DFT results

Cd1 Mg4 S5 (space group I4̄), (310) face by r2SCAN+rVV10 -> surface energy 0.87 J/m²
Bi3 Sb1 Sr8 Te2 (space group Pm) by r2SCAN+rVV10 -> shear modulus 15 GPa, Young's modulus 39 GPa
Os1 Re3 Zr2 (space group R3̄), (101̄4) face by r²SCAN -> work function 4.29 eV
LaHfTaO6 (space group Pna21) by HSE06 -> electronic permittivity 4.21, lowest optical vibration at Γ 57 cm⁻¹, highest vibration at Γ, with the longitudinal shift 852 cm⁻¹